{"compound": "TiZr3Nb2N6", "space_group": "P-6m2", "method": "DFT (r2SCAN)", "electronic density of states near the Fermi level (within about 0.4 eV) [states/eV per atom]": 0.383}
{"compound": "InGaAl2N4", "space_group": "I-42m", "system": "+2.4% biaxial strain in the (001) plane, other dimensions held", "method": "hybrid DFT (HSE06)", "theoretical Eg [eV]": 2.85}
{"compound": "Hf2TaVC4", "space_group": "No. 65", "method": "TPSS", "electronic density of states near the Fermi level (within about 0.2 eV) [states/eV per atom]": 0.411}
{"compound": "AlBN2", "space_group": "Pc", "system": "+1.5% uniaxial strain along [001]", "method": "DD-r2SCANH", "theoretical Eg [eV]": 4.70}